[r2SCAN on HSE06 geometries] C in Fd-3m, No. 227, Mg_C–Al_C, charge +1, spin 1, about C3v symmetry, nucleus: Al with 9 C at 1.78 to 2.11 Å and 1 Mg at 2.12 Å, part of the defect, 3.63 Å from the atom with the most spin: quadrupole coupling constant CQ(²⁷Al) = 10.4 MHz, site spin magnetisation (Voronoi-cell integration) = 0.002 electrons
[HSE06] diamond cubic Si in Fd-3m, No. 227, H_i–Pd_Si, most stable geometry for each charge state: minimum principal component of the elastic dipole tensor, charge state +1, Fermi level at the valence band maximum (positive for expansion) = -5.1 eV, intermediate principal value of the force dipole tensor (elastic dipole, positive for dilation of the crystal) in the +1 charge state, EF at the valence band top = -5.1 eV, largest principal value of the elastic dipole tensor in charge state +1 with the Fermi level at the VBM (positive for lattice expansion) = 11.8 eV
[rev-vdW-DF2] CH3CCH* → CH3CC* + H* on Al/Cu-terminated η2-CuAl(001) (axes b < c < a) (remark: this method missed its lab check): forward activation barrier from the adsorbed reactant = 1.57 eV, apparent activation energy relative to the gas-phase reactant = -0.37 eV
[DD-PBE0 on HSE06 geometries] beta-Ga2O3 in C2/m, No. 12, H_i–Li_Ga, charge +1, spin 1, on the Ga site with 4 O at a mean 1.84 Å, about Cs symmetry, nucleus: Ga with 6 O at 1.93 to 2.07 Å, 2.0 Å from the atom with the most spin, mean of 2 alike: ⁶⁹Ga nuclear quadrupole coupling eQV_zz/h = 11.1 MHz, site spin magnetisation (Voronoi-cell integration) = -0.006 electrons
[r2SCAN] amorphous InZnO_x (In/Zn = 1/2), In atom (with a share of the trapped electrons; neighbours O at 2.21, 2.24, 2.31 and 2.33 Å; nearest metal In at 3.16 Å; 3.2 Å from the defect) at interstitial H (charge -1; as a hydroxyl; nearest metals Zn at 2.2 Å, Zn at 2.4 Å, Zn at 2.5 Å, Zn at 2.5 Å and Zn at 2.6 Å) (remark: not checked against measurements; a learned potential made the glass; it may ionize in a larger cell; metals trap two of the electrons, and in HSE06 such forms are almost never as stable as charge +1; includes a lasting rearrangement of the glass; without the cell's charged background, about 0.2 eV higher per unit of positive charge; with the core hole its sign may differ): initial-state indium 1s core-electron binding energy minus its mean value in the film without defects = 0.34 eV, initial-state In 1s core-level shift (CLS) from the same atom's binding energy in the pristine structure = -0.09 eV
[PBEsol] OH-terminated α-cristobalite SiO2(101) with 4.9 single Si-OH groups per nm², band of the torsion of OH bonded to Si (one mode per cell) at the reacting site before the step Hf-O-H* + SiH(NMe2)3 → Hf-O-SiH(NMe2)2* + HNMe2 (earlier: HfCl4 binds at O-H and loses Cl as HCl, then H2O replaces the grafted group's Cl with OH, releasing HCl (three times)), cell area 1.6 nm² (remark: such values missed their lab check in r2SCAN+rVV10): harmonic wavenumber = 870 cm-1
[HSE06 + one-dimensional multiphonon theory] rutile TiO2 in P42/mnm, Au on Ti's site, net spin 0 μB at charge +1 and 1 μB at charge 0 (remark: one charge is never the lowest (negative U); depends on the cell's size; the host also self-traps holes; a lower state was found; other routes probably dominate; depends on where the coupling is taken; such values missed their lab check badly, and real capture can be far faster): direct multiphonon hole capture cross-section at 300 K, charge state 0 = 7e-23 cm², direct multiphonon hole capture cross-section at 150 K, charge state 0 = 6.2e-23 cm², direct multiphonon hole capture cross-section at 450 K, charge state 0 = 9.3e-23 cm², hole capture coefficient Cp at 300 K by direct multiphonon capture, initial charge state 0 = 5.1e-16 cm³/s, Ea of the hole-capture cross-section σp(T) around 300 K (initial charge state q = 0) = 0.01 eV
[HSE06] zinc-blende GaP in F-43m, No. 216, S_P–S_P, q = +1, S = 1/2, approximately C_2v symmetry (remark: this charge is never the stable one): net unpaired spin on all gallium atoms combined = 0.53 electrons, net unpaired spin on all phosphorus atoms combined = 0.26 electrons, net unpaired spin on all sulfur atoms combined = 0.21 electrons
[harmonic transition-state theory on rev-vdW-DF2] dissociation of adsorbed AlH(CH3)2 into adsorbed AlH(CH3) and CH3 on Al-terminated Al3Ti(110) with 8.6 preadsorbed Br atoms per nm², surface cell area 1.4 nm² (remark: this method missed its lab check on clean surfaces' barriers; the surface itself rearranges; the layer rearranges into a lower form than its reference; an adsorbed state may be short-lived; the layer has a lower arrangement that the search missed; the barrier may be far too high, as the path may not begin at the reactant's lowest pose; counts from the reactant's rearranged layer; may include a further rebuilding of the surface; only an estimate, as no saddle converged): log10(k1/s⁻¹), forward step, T = 200 °C = -4.5, log10(k1/s⁻¹), forward step, T = 300 °C = -1.8, log10(k1/s⁻¹), forward step, T = 400 °C = 0.1
[r2SCAN+rVV10] a-SnO2, reaction Sn-O + NH3 → Sn-NH2 + H-O of one molecule with one Sn-O bond, single typical site: bond length 2.07 Å, Sn under attack with 5 O neighbors, departing O with 3 Sn neighbors and angles to the bond of 113° and 128° (remark: this method missed its lab check on reaction energies; a learned potential made the glass; other bonds change too; the search is unsure in glasses with a metal; the attacked bond doesn't fully break; includes a lasting rearrangement of the glass): energy of the product minus that of the free molecule plus the empty glass = 1.87 eV
[CCSD(T)//ωB97X-D3(BJ)] gaseous [MgBr2]2, name: magnesium dibromide dimer: VIE = 10.48 eV
[HISS] Si•(Si₂Ge) dangling bond near the HfO2/SiO2/Si0.75Ge0.25(001) interface with the Si0.75Ge0.25 held to the Si in-plane lattice, 0.4 Å into the Si0.75Ge0.25 from interface 1, the upper (001) face of Si0.75Ge0.25 against SiO2, total charge -1, reaction: Si-H → H in one of that atom's back bonds (remark: one path at one site in one model; the bonds that change differ from those named; the same calculation in HSE06 missed its lab check): ETS − EFS = 0.37 eV